Simulation summary

| compound | space group | theory | density [g/cc] |
|---|---|---|---|
| TiW2O7 | I-4m2 | HSE06+D3 | 7.09 |